V_O with added S near the a-HfO₂/a-In₂O₃ interface, 0.0 angstroms inside the HfO₂ (amorphous) from interface 1 | HISS (remark: one site in one model; a metastable level in HSE06; includes a wider rearrangement of the stack; its depth differs with its charge; the same calculation in HSE06 missed its lab check) | trap energy E_T − E_V for the +3/+2 transition, with respect to the a-In₂O₃ valence band 1.35 eV